DFT results

Formula	Space group	Case	Theory	Remark	Result
short-circuited Ru(0001)/Pca2_1-Hf₀.₅Zr₀.₅O₂(111)/Ru(0001) heterostructure	-	6 cation planes thick, ordered alloy, hcp Ru strained to fit the film, abrupt single-domain model, polarization counted from cubic fluorite, with In in place of all the outermost cations and 1/2 O removed for each outermost cation at its top interface, polarized toward the top interface, planes counted from the interface that the polarization points away from	r2SCAN+rVV10	not checked against measurements	density of states at the Fermi level in cation plane 1 0.080 per eV per cation; density of states at the Fermi level in cation plane 2 0.0046 per eV per cation; density of states at the Fermi level in cation plane 3 0.00020 per eV per cation; density of states at the Fermi level in cation plane 4 0.00025 per eV per cation; density of states at the Fermi level in cation plane 5 0.0056 per eV per cation; density of states at the Fermi level in cation plane 6 0.071 per eV per cation
decomposition of adsorbed BH₂OC(CF₃)(CHC(CF₃)(O)) to adsorbed hfac and BH₂ on Rh(211)	-	hfac: hexafluoroacetylacetonate	harmonic transition-state theory on r2SCAN+rVV10//rev-vdW-DF2	the same calculation in rev-vdW-DF2 missed its lab check on barriers; a lower, chelated state may have been missed; the slab's lower magnetic state isn't used	log10 of the forward rate constant in s⁻¹ (200 °C) -1.4; log10 of the forward rate constant in s⁻¹ (300 °C) 1.1; log10 of the forward rate constant in s⁻¹ (400 °C) 2.9
α-cristobalite SiO₂(101) with 4.9 × 10¹⁴ F atoms per cm²	-	ligand transfer F* + GaCl3 → Cl* + GaFCl2, which hands Cl to a top Si atom (originally bonded to 3 O and 1 F), surface unit cell of 1.63 nm²	rev-vdW-DF2//r2SCAN+rVV10	r2SCAN+rVV10 missed its lab check on barriers; a higher saddle may lie on the way	activation barrier (from the adsorbed state) 1.20 eV; transition-state energy (relative to the separated reactants) 0.83 eV; reverse barrier (from the adsorbed products) 0.47 eV; overall barrier (largest rise from any state to a later one, desorption included) 1.20 eV
Cl on N's site beside a vacancy of N in free-standing monolayer h-BN	-	-	HSE06 hybrid DFT	the conduction band edge is a weakly bound state; such values missed their lab check	transition level below conduction band (+2/+1) 7.11 eV; transition level below conduction band (+1/0) 4.36 eV; transition level below conduction band (0/-1) 2.06 eV
the reaction AlI4* → AlI3* + I* on Al-terminated D023-ZrAl3(110)	-	-	RPBE//rev-vdW-DF2	this method puts whole depositions too far uphill	reaction energy (each species adsorbed separately) -1.14 eV
aqueous conversion of [Hf(C4H4O4)(OH)2(H2O)2] (octahedral, singlet, ligand bound by 2 carboxyl O) to [Hf(C4H4O4)(OH)2(H2O)3] (pentagonal bipyramidal, singlet, ligand bound by 2 carboxyl O)	-	balanced by liquid water; ligand, in any protonation state: succinate	LC-ωPBE-D3(BJ)/SMD//B3LYP-D4 with no outer waters	not checked against measurements	standard Gibbs energy change at 25 °C 28.0 kJ/mol
HfC	#225	indium diffusion via vacancies, substitutional on the C site, paired with V_C	RPBE on r2SCAN geometries	not checked against measurements	solute-vacancy binding energy (positive if they attract) 0.10 eV
ordered Hf₀.₅Zr₀.₅O₂	#7	pair made of hydrogen at an interstitial site and strontium incorporated on the hafnium sublattice, polar orthorhombic phase, Hf and Zr in alternate (001) planes, charge 0, spin 1/2, about C1 symmetry, nucleus: Hf with 7 O at 2.03 to 2.25 Å, 2.09 Å from the atom with the most spin	HSE06 hybrid DFT	this charge is never the stable one; the isotropic part lacks core polarization	principal ¹⁷⁷Hf hyperfine value (smallest in size) -24.1 MHz; principal ¹⁷⁷Hf hyperfine value (middle in size) -25.6 MHz; principal ¹⁷⁷Hf hyperfine value (largest in size) -27.4 MHz
V_O with added H near the a-HfO₂/a-SiO₂ interface	-	d_int = 2.7 Å (in a-HfO₂, from interface #1)	HSE06 hybrid DFT	one site in one model; the passivant doesn't stay bonded at the defect; a nearby site is lower; a lower state of another sort isn't counted; this method missed its lab check	transition level above valence band of amorphous HfO2 (+3/+1) 2.73 eV
amorphous Y₂O₃ with one added Ir atom	-	charge state -1, E_F at midgap, averaged over the lowest-energy site of each cell	r2SCAN+rVV10 on r2SCAN geometries	not checked against measurements; a learned potential made the glass	solution energy (against bulk Ir) 3.01 eV; solution energy (against a free Ir atom) -4.57 eV
Re	#194	freestanding (0001) thin film (t = 0.89 nm), 4 atomic layers thick, [112̄0] transport direction, T = 300 K	r2SCAN meta-GGA	not checked against measurements	ballistic conductance per width (Fermi level shifted by -0.2 eV) 15.9 G₀/nm; ballistic conductance per width (Fermi level shifted by -0.1 eV) 15.2 G₀/nm; ballistic conductance per width (Fermi level shifted by +0.1 eV) 12.1 G₀/nm; ballistic conductance per width (Fermi level shifted by +0.2 eV) 11.9 G₀/nm
amorphous Ta₅₀N₃₂O₁₈ with one added In atom	-	starting positions at the largest voids, after relaxation, mean over sites	RPBE on r2SCAN geometries	not checked against measurements; a learned potential made the glass	solution energy (against bulk In) 2.24 eV
hydrogenated amorphous silicon, with 10% H (modelled as H12Si108)	-	reaction Si-H + NH3 → Si-NH2 + H2 of one molecule with one Si-H bond, at one 1.51 Å bond picked for a low product, with the attacked Si bonded to 1 H and 3 Si, and the leaving H to 1 Si	r2SCAN+rVV10	barely checked against measurements; a learned potential made the glass; probably about 0.2 eV too low, to judge by coupled cluster on molecules; the highest of 2 saddles	activation barrier (from the molecule's lowest state beside the bond) 0.78 eV
parallel bilayer of GaSe-type InTe in AbbA BccB stacking	-	stacking listed bottom to top, anions in uppercase	rev-vdW-DF2 with spin-orbit coupling	not checked against measurements	valence band maximum relative to the vacuum above (at 0.14 of the way from Γ to M) -5.153 eV; share of the valence band maximum on layer 1 from the bottom 47 %; share of the valence band maximum on layer 2 from the bottom 53 %; conduction band minimum relative to the vacuum above (at Γ) -4.329 eV; share of the conduction band minimum on layer 1 from the bottom 49 %; share of the conduction band minimum on layer 2 from the bottom 51 %
amorphous ternary oxide containing indium and gallium in a mole ratio of 1 to 5	-	O atom (neighbours Ga at 1.84 Å (which has 4 O), Ga at 1.89 Å (4 O), Ga at 2.24 Å (5 O); 3.41 Å from the defect) at an O vacancy holding one H (charge +1; as H on metal; the missing O was bonded to 3 Ga; nearest metals Ga at 1.8 Å, Ga at 2.0 Å, Ga at 2.1 Å, Ga at 3.1 Å and Ga at 3.6 Å)	r2SCAN ΔSCF	not checked against measurements; a learned potential made the glass; without the cell's charged background, about 0.2 eV higher per unit of positive charge	core-level O 1s binding-energy shift (relative to its element's mean in the defect-free film) 0.16 eV
W-for-Al substitution at the Σ11 (113) symmetric [11̄0] tilt GB in Al₃Sc (L1_2)	-	lowest-energy site, one solute atom per 1.11 nm²	r2SCAN meta-GGA	-	shortest W-Al distance from the solute 2.81 Å; shortest W-Sc distance from the solute 2.89 Å; Bader charge of the W solute -1.81 e; Voronoi volume of the W solute 17.2 Å³
non-crystalline In–Ga–Zn oxide with [In]:[Ga]:[Zn] = 10:1:1	-	O atom (bonded to 3 In; 2.97 Å from the defect) at interstitial H (charge -1; as H on metal; nearest metals In at 1.8 Å, Ga at 2.3 Å, In at 2.9 Å, In at 2.9 Å and In at 3.7 Å)	r2SCAN meta-GGA	not checked against measurements; a learned potential made the glass; usually not the lowest form at this charge; without the cell's charged background, about 0.2 eV higher per unit of positive charge; with the core hole its sign may differ	initial-state O 1s binding-energy shift (relative to its element's mean in the defect-free film) -0.80 eV; initial-state O 1s binding-energy shift (relative to the same atom without the defect) -0.23 eV
reaction Al(acac)I* → Al(acac)* + I* on Al/Cu-terminated θ-CuAl2(101)	-	acac: acetylacetonate	harmonic transition-state theory on RPBE//rev-vdW-DF2	-	log10 of the forward rate constant in s⁻¹ (200 °C) 11.8; log10 of the forward rate constant in s⁻¹ (300 °C) 12.2; log10 of the forward rate constant in s⁻¹ (400 °C) 12.6; log10 of the backward rate constant in s⁻¹ (300 °C, per site at unit coverages) 13.1
zinc-blende GaP	#216	tantalum incorporated on the gallium sublattice, μ_tot(q = +2) = 0 μB, μ_tot(q = +1) = 1 μB	DD-r2SCAN	-	mass-weighted displacement ΔQ between the charge states (+2/+1) 1.18 amu^½ Å; largest displacement of an atom between the charge states (+2/+1) 0.04 Å
wurtzite GaN	P63mc	P on N's site next to interstitial N, charge -1, C1 symmetry, local vibrational mode: the highest of 3 found about its light atoms, shared by the defect's P and N	r2SCAN meta-GGA	-	share of the mode's kinetic energy (on the defect's N) 0.74; share of the mode's kinetic energy (on the defect's P) 0.18; angle of the motion from the c axis (for the defect's N) 60 degrees
Zn₂SnO₄ (P₄₁₂₂) doped to 3.1×10²¹ cm⁻³ with Ta on the Zn sublattice (12.5% of sites)	-	periodic supercell, dopant charge state q = 0, site next to 6 O, undoped r2SCAN cell parameters, site point group 1, SOC not included	TASK on r2SCAN geometries	not checked against measurements; its carriers are neither clearly free nor bound	calculated mean energy of the second-lowest majority-spin impurity band in the gap (above the valence band edge) 2.01 eV; calculated bottom of the second-lowest majority-spin impurity band in the gap (above the valence band edge) 1.36 eV; calculated top of the second-lowest majority-spin impurity band in the gap (above the valence band edge) 2.35 eV; filling of the second-lowest majority-spin impurity band in the gap 100 %; share on Ta of the second-lowest majority-spin impurity band in the gap 9 %; share on Ta's neighbors of the second-lowest majority-spin impurity band in the gap 42 %
Si(100)-(2×1):F with F–Si–Si–F dimers	-	N atom (in H8NSi3; bonded to 3 Si) of reacted trisilylamine (split into FH8NSi3 (with F from the slab, with no bond to the surface) and H (on Si)), coverage 0.85 × 10¹⁴ cm⁻²	r2SCAN ΔSCF on r2SCAN+rVV10 geometries	its lab check passed, but had no case like this; other products may be lower	core-level N 1s binding energy (from the vacuum level of the adsorbate-free surface, calibrated to one measured line) 403.69 eV
Pb₂ZrTiO₆	#160	palladium incorporated on the lead sublattice, lattice site of multiplicity 3 and Wyckoff letter a, bonded to 9 O, bond lengths averaging 2.77 Å	DD-RSH-CAM	-	distance from the Pd atom to its nearest neighbour, O (charge -1) 2.20 Å; displacement of the Pd atom from the lattice site (charge -1) 1.38 Å; distance from the Pd atom to its nearest neighbour, O (charge -2) 2.15 Å; displacement of the Pd atom from the lattice site (charge -2) 1.37 Å
non-crystalline In–Ga–Zn oxide with [In]:[Ga]:[Zn] = 5:1:3	-	O atom (bonded to 4 In; 2.89 Å from the defect) at an O vacancy holding one H (charge -1; as H on metal; the missing O was bonded to 2 In and 2 Zn; nearest metals Zn at 1.7 Å, Zn at 2.0 Å, In at 2.3 Å, In at 2.4 Å and Ga at 3.5 Å)	r2SCAN meta-GGA	such values missed their lab check; a learned potential made the glass; it may ionize in a larger cell; metals trap two of the electrons, and in HSE06 such forms are almost never as stable as charge +1	quadrupole coupling C_Q of ¹⁷O -3.11 MHz; field-gradient asymmetry η 0.65